{"formula": "Cu3N5Sr6", "sg": "No. 105", "xc": "GW (G0W0@r²SCAN)", "calculated E_gap [eV]": 1.44}
{"formula": "Au2GaLaMg", "sg": "No. 119", "xc": "r2SCAN", "EFG tensor eigenvalue Vzz for Au [×10²¹ V/m²]": 13.2, "(Vxx − Vyy)/Vzz at the Au site": 0.99, "absolute value of the nuclear quadrupole coupling constant of gold [MHz]": 175, "highest NQR transition frequency for Au [MHz]": 101}
{"formula": "B4CaFe", "sg": "No. 65", "xc": "r²SCAN+SOC", "MAE per unit volume [MJ/m³]": 0.54, "E_MAE [meV per magnetic atom]": 0.19}
{"formula": "Cu2IrZn5", "sg": "No. 139", "case": "193Ir Mössbauer effect", "xc": "r2SCAN", "quadrupole splitting ΔEQ of Ir [mm/s]": -0.27, "EFG tensor eigenvalue Vzz for Ir [×10²¹ V/m²]": -1.77, "(Vxx − Vyy)/Vzz at the Ir site": 0.00}
{"formula": "Bi12GeO20 (110) (I23) grown on TlI (010) (Cmcm)", "xc": "r²SCAN+rVV10 with HSE06 band edges", "remark": "this method missed its lab check", "electron barrier from TlI into Bi12GeO20 [eV]": -0.40}
{"formula": "NiPd8V2", "sg": "No. 12", "xc": "r²SCAN+SOC", "MAE per unit volume [MJ/m³]": 0.12, "E_MAE [meV per magnetic atom]": 0.040}
{"formula": "La5Co2Te", "sg": "I4/mcm", "xc": "r2SCAN", "Weiss temperature [K]": 19}
{"formula": "monolayer WS2 with a Nb0.9Zr0.1O2.45 overlayer", "xc": "r2SCAN", "remark": "a learned potential made the glass; this method failed its lab check", "gate dielectric density [g/cm^3]": 4.006, "optical dielectric constant of the insulator": 4.202}